DFT results

We ran DFT (PBEsol) on cubic Ir₂N (Fm-3m, No. 225) and found that its formation energy is 1.4 eV/atom.
In experiments on La2O3 (P-3m1) at ambient pressure, the Debye temperature is 433 K. When hexagonal La2O3 (P-3m1) (at 6 GPa) is calculated with PET-OMAD-S (machine-learned potential) (remark: doubtful: it relaxed to a cell whose proportions differ from the given one's by over 8%), the elastic constant C44 is 98.96 GPa, the Poisson's ratio (Hill average) is 0.254, the longitudinal speed of sound in a polycrystal is 7.092 km/s, the transverse speed of sound in a polycrystal is 4.072 km/s and the elastic Debye temperature is 544.5 K.
We ran HSEsol on rhombohedral RbLaS₂ (R-3m, No. 166) and found that its calculated smallest direct gap is 3.656 eV.
We ran DFT (PBEsol) on Ti2CSn MAX phase (P63/mmc) (-1% uniaxial strain along [0001]) (remark: doubtful: the result may have an error that comes from the set-up or the analysis) and found that its resistivity from phonons at 300 K (along c) is 24.98 μΩ cm.